Calculated properties

When Ru(CH3NC(CH2)NCH3)(Me-amd) adsorbed on Ru(10-11) (Me-amd: N,N'-dimethylacetamidinate) is calculated with rev-vdW-DF2, the net Bader charge on the adsorbate is -0.80 e, the work function change on adsorption (one adsorbate per 1.59 nm²) is -1.34 eV and the highest harmonic wavenumber of the adsorbate is 3122 cm-1.
When HfBr4 adsorbed on the bare (110) facet of Mo (molecular adsorption, coverage 0.89 nm⁻²) is calculated with r2SCAN+rVV10 (remark: partly dissociated, with a bond stretched by over 18%), the net Bader charge on the adsorbate is -0.96 e and the work function change on adsorption is -0.60 eV.
We ran r2SCAN+rVV10 on MeCN adsorbed on α-cristobalite SiO2(101) with 4.9 single silanols per nm² (coverage 0.61 per nm², intact) and found that its net Bader charge on the adsorbate is 0.03 e and its vacuum level shift on adsorption is -0.26 eV.